Calculated properties

HSE06+BSE run on SrSnF6 (space group Fm-3m) finished: binding energy of the lowest direct exciton = 3.316 eV, energy of the lowest bright exciton = 5.467 eV, refractive index at 589 nm with excitons = 1.421
SCAN run on NiAs-type AlAs, +2.4% biaxial strain in the (0001) plane, other dimensions held finished: density of states within about 0.2 eV of the Fermi level = 0.143 states/eV per atom, energy relative to the unstrained cell = 13.12 meV/atom, mean in-plane stress, positive in tension = 4.755 GPa
r2SCAN run on ZrAg2In (space group P2/m) (remark: doubtful) finished: lowest optical phonon at the zone centre (negative if imaginary) = 42.58 cm⁻¹
PBEsol run on ordered Sn2.5Ge0.5C2 (space group I-4m2) finished: volume = 18.1 Å³/atom
WC run on K3ClBr2 (space group P-3m1), at 1.5 GPa finished: calculated band gap = 4.62 eV
r2SCAN run on GeSiO4 (space group Cmmm) finished: static dielectric constant = 11.7
BEEF-vdW run on Ti2GeSi3 (space group P4/mmm) finished: density of states within about 0.4 eV of the Fermi level = 0.798 states/eV per atom
r2SCAN+rVV10 run on HfNbSi2C4 (space group P3m1) finished: volume = 12.6 Å³/atom
PBEsol run on TiHfNiAu (space group P4mm) finished: formation energy = -0.41 eV/atom
r2SCAN-L run on ordered Ga0.25Al0.75N (space group P-43m), -1.5% biaxial strain in the (111) plane finished: volume = 10.4 Å³/atom
PET-OMat-S (machine-learned potential) run on NbIrCo2 (space group P4/mmm) finished: shear modulus (Hill average) = 141.1 GPa, Young's modulus (Hill average) = 354.8 GPa, elastic constant C11 = 384.4 GPa, elastic constant C12 = 210.6 GPa, elastic constant C13 = 160.3 GPa, elastic constant C33 = 366.8 GPa
PET-OMAD-S (machine-learned potential) run on ordered In0.5Al0.5P0.25Sb0.75 (space group R3m) finished: elastic constant C44 = 19.99 GPa, Poisson's ratio (Hill average) = 0.310, Vickers hardness (empirical estimate) = 3.306 GPa, longitudinal speed of sound in a polycrystal = 4.060 km/s, transverse speed of sound in a polycrystal = 2.131 km/s, elastic Debye temperature = 230.2 K
PET-OMAD-S (machine-learned potential) run on Ti2ZnGe3 (space group Amm2), +1% biaxial strain in the (100) plane (remark: without LO-TO splitting) finished: highest zone-center phonon = 304 cm-1
PBEsol run on ordered In0.4Ga0.6As0.8Sb0.2 (space group R3m), -2% biaxial strain in the (0001) plane (remark: without LO-TO splitting) finished: highest zone-center phonon = 251 cm-1
r2SCAN+SOC run on BaSrSnS4 (space group Ama2) finished: formation energy = -1.68 eV/atom
SevenNet-l3i5 (machine-learned potential) run on ordered CuIn0.5Ga0.5TeSe (space group Fmm2) finished: formation energy = -0.36 eV/atom